{"formula": "adsorbed Si2Cl6 on Sc–Si-terminated ScSi(010) (lattice constants ordered c < a < b)", "xc": "rev-vdW-DF2", "remark": "this method missed its lab check on binding energies; some starts fell apart, so it may be short-lived", "ΔG_ads (harmonic approximation, 200 °C, 10 Pa) [eV]": -2.50, "ΔG_ads (harmonic approximation, 300 °C, 10 Pa) [eV]": -2.24, "ΔG_ads (harmonic approximation, 400 °C, 10 Pa) [eV]": -1.98}
{"formula": "Al(CH3CH(CH2)CH3)2(hfac) adsorbed on Al/Cu-terminated θ-CuAl2(101)", "case": "hfac: hexafluoroacetylacetonate", "xc": "optB88-vdW//rev-vdW-DF2", "remark": "the same calculation in rev-vdW-DF2 missed its lab check on binding energies; the surface itself rearranges", "ΔG_ads (harmonic approximation, 200 °C, 10 Pa) [eV]": -0.58, "ΔG_ads (harmonic approximation, 300 °C, 10 Pa) [eV]": -0.25, "ΔG_ads (harmonic approximation, 400 °C, 10 Pa) [eV]": 0.08}